First-principles data

Q: What does DFT (PBEsol) give for IrMgNaH₆ [F4̄3m]?
A: The ΔHf is -0.42 eV atom⁻¹.

Task: estimate the DFT (PBEsol) result for CuLuO₂ [R3̄m].
Answer: ΔHf -2.37 eV atom⁻¹

Q: What does MS2 give for GaBr₂I [P6₃/mmc] (remark: doubtful: it includes the strain energy of another functional's geometry)?
A: The ΔHf is -0.34 eV atom⁻¹.

Q: What does DFT (PBEsol) give for BiZr₂ [I4/mmm]?
A: The ΔHf is -0.41 eV atom⁻¹.

Task: estimate the PET-OMat-S (machine-learned potential) result for Ge7SSe5Te [R3m].
Answer: ΔHf -0.20 eV atom⁻¹

Experiment gives CdSe (hexagonal, P63mc) a formation enthalpy of -136 kJ/mol.
Task: estimate the DFT-LDA result for CdSe [P3221].
Answer: ΔHf -0.46 eV atom⁻¹

Q: What does r2SCAN meta-GGA give for vanadium diphosphide (VP₂) [C2/m]?
A: The ΔHf is -0.66 eV atom⁻¹.

Q: What does r2SCAN meta-GGA give for PbWF6 [R-3]?
A: The ΔHf is -2.43 eV atom⁻¹.